Simulation summary

Cr4CN3 (P-6m2) by DFT (r2SCAN) -> G 239 GPa, tensile modulus 575 GPa
intermetallic Li2InAl (Pmma), (100)-oriented surface by DFT (r2SCAN) -> γ_surf 0.68 J m-2